Simulation summary

We ran r2SCAN+rVV10 on neutral antisite As on the Hg sublattice in Zn4HgAs3 [P4/mmm, No. 123] (32-atom supercell, elemental reference states) (remark: doubtful: it includes the strain energy of another functional's geometry) and found that its formation enthalpy is 1.5 eV. When neutral antisite Hf on the Zr sublattice (site 1 of 2) in HfZr2SiO8 [Cmm2, No. 35] (24-atom supercell, elemental reference states) is calculated with MACE-MPA-0 (machine-learned potential), the formation enthalpy is -0.6 eV. When neutral antisite Zn on the Hg sublattice in ZnHgMg2O4 [Amm2, No. 38] (32-atom supercell, elemental reference states) is calculated with MACE-MPA-0 (machine-learned potential), the formation enthalpy is -2.6 eV. When a neutral Ga monovacancy (site 5 of 6) in Ga6PAs3Sb2 [Pmm2, No. 25] (24-atom supercell, elemental reference states) is calculated with PBE, the formation enthalpy is 2.2 eV. We ran PBE+D3 on the neutral H self-interstitial in NaH [I4/mmm, No. 139] (in-plane strain: +0.5% biaxial, plane: (001), cell size: 32 atoms, μ_H at the H-rich limit) (remark: doubtful: it includes the strain energy of another functional's geometry) and found that its formation enthalpy is 1.9 eV. We ran PBE on a neutral Sc-on-Al antisite in ScAlO3 [R3c] (40-atom cell, from the pure elements) and found that its formation enthalpy is -0.7 eV. When a neutral N monovacancy (site 3 of 4) in alpha-Si3N4 [P31c, No. 159] (28-atom supercell, N-rich conditions) is calculated with PBE, the formation enthalpy is 5.2 eV. We ran PBEsol on neutral antisite P on the Al sublattice in AlGaP2 [P3m1, No. 156] (36-atom supercell, elemental reference states) (remark: doubtful: it includes the strain energy of another functional's geometry) and found that its formation enthalpy is 2.8 eV.